Formula; Symmetry; Case; Functional; Remark; Result
clean W(110) surface; -; "band of the antisymmetric deformation of CH3 bonded to Si and W (mixed with the umbrella of CH3 bonded to Si and W; the lower in wavenumber of 2 such; 2 modes per cell) at the reacting site after the step SiMe3(NMe2) → SiMe3* + NMe2*, cell area 1.1 nm²"; rev-vdW-DF2; "not checked against measurements; the product may have lower forms"; absolute IR intensity A per cell (E-field perpendicular to the surface) 0.2 km/mol
Rh(acac)(CO)2 adsorbed on Rh(211) precovered with 5.6 Al per nm²; -; 1.78 nm² cell, acac: acetylacetonate; optB88-vdW//rev-vdW-DF2; "the same calculation in rev-vdW-DF2 missed its lab check on clean surfaces; it may split as it lands"; adsorption energy E_ads (negative = bound) -5.54 eV
Ir; Fm-3m; interstitial Ar, under 1 bar of Ar, if no compound forms; r2SCAN meta-GGA; "not checked against measurements; the small cell strains the interstitial, raising its energy"; "log₁₀ c_eq (dissolved Ar atoms per host atom, T = 100 °C) -219.9; log₁₀ c_eq (dissolved Ar atoms per host atom, T = 400 °C) -125.1; log₁₀ c_eq (dissolved Ar atoms per host atom, T = 800 °C) -81.1"
product complex (PC) of the gas-phase ligand-exchange reaction NbBr5 + Al(N(CH3)2)3 ⟶ Nb(N(CH3)2)Br4 + Al(N(CH3)2)2Br; -; spin-zero state; ωB97M-V//ωB97X-D3(BJ); not checked against measurements; 298 K enthalpy referenced to the isolated reactants -155.2 kJ mol⁻¹
dimerized Si(100)-(2×1) with one terminal Si-H bond per dimer atom; -; etch step (*Si)2(*SiH)Si• + CCl4(g) → (*Si)2(*SiH)SiCl + CCl3(g) (the dangling bond taking Cl from CCl4), 1.18 nm² surface cell; HSE06-D3(BJ)//r2SCAN+rVV10; not checked against measurements; "pre-reaction adsorption energy (negative = favorable) -0.46 eV; reaction energy ΔE_r (free reactants → free products) -1.41 eV; E(adsorbed products) − E(separated reactants) -1.67 eV; desorption energy of the gas-phase product 0.26 eV"
baddeleyite-type HfO2; -; Si–W defect pair (SiHf–WHf), spin magnetic moments of 0 and 1 μB in charge states +2 and +1, respectively; HISS; this method missed its lab check; "charge-state transition level (2+/1+) referenced to the VBM 3.52 eV; charge-state transition level (2+/1+) under the CBM 3.05 eV"
β-Si3N4(10-10) surface bearing 4.5 NH2 and 4.5 NH per nm², with 1.5 HF per nm² adsorbed; -; 1.32 nm² surface cell; r2SCAN+rVV10; -; number of broken back bonds per cell 0
aqueous reaction of HF with Si(NH2)3–NH2 (a molecular model of silicon nitride) to cleave the Si–N linkage; -; without additional explicit water molecules, etchant 1 mol L⁻¹, associative route; DLPNO-CCSD(T)/CBS//B3LYP-D4 plus ωB97M-V/SMD solvation; this method missed its lab check; "complexation free energy at 25 °C (reactant complex minus separated reactants) -13.1 kJ mol⁻¹; G_rel of the Si–F bond-forming, H-transfer transition state TS1 (25 °C, zero at separated reactants) 22.4 kJ mol⁻¹; Gibbs free energy change for forming the intermediate adduct from the separated reactants at 25 °C -63.6 kJ mol⁻¹; free energy of the second transition state (Si–N bond breaking) relative to the isolated reactants at 25 °C -50.1 kJ mol⁻¹; Gibbs free energy of the product complex relative to the separated reactants at 25 °C -74.9 kJ mol⁻¹"